First-principles data

[r²SCAN] orthorhombic Nb5Ru6Pd (space group Immm, No. 71): density of states within about 0.4 eV of the Fermi energy = 0.704 states/eV per atom
[r²SCAN] monoclinic TiInSn (space group P2_1/m, No. 11): volume = 20.7 Å^3/atom
[GGA-PBEsol] cubic TaMn2Ge (space group Fm-3m, No. 225), (1 1 0)-oriented surface, 4.2 Å thick layer: density of states within about 0.2 eV of the Fermi energy = 0.895 states/eV per atom, spin polarisation near the Fermi level = -19.01 %, highest spin moment of any atom = 1.813 μB
[r²SCAN] rhombohedral AuAlS2 (space group R-3m, No. 166): enthalpy of formation = -0.88 eV atom⁻¹
[r²SCAN] rhombohedral Li2PbGeCl6 (space group R3, No. 146): a-axis lattice constant = 6.879 Å, c-axis lattice parameter = 18.18 Å
[SevenNet-0 (machine-learned potential)] rhombohedral calcium fluorotitanate (space group R-3, No. 148), neutral missing calcium atom (V_Ca), 32-site supercell, all Δμ = 0 relative to the elemental phases: formation enthalpy = 12.45 eV
[GGA-PBEsol] orthorhombic Cu2SiSe2S (space group Cmc2_1, No. 36): reciprocal of the direction-averaged inverse hole effective mass = 0.618 m0, ΔE_mix vs. Cmc21 Cu2SiS3 and Cmc21 Cu2SiSe3 = 10.79 meV atom⁻¹
[r2SCAN+D3(BJ)] monoclinic Cu2TiTe3 (space group P2_1/m, No. 11), atomically thin sheet, 1L: ionization potential = 4.50 eV